DFT results

L12 TaCo₃, gold substitutional on tantalum, on 1 of 8 sublattice sites by r2SCAN → density of states within about 0.4 eV of the Fermi level 0.735 states/eV per atom, spin polarisation near the Fermi level -82.09 %, net spin moment of the cell 18.14 μB, largest spin moment on one atom 1.172 μB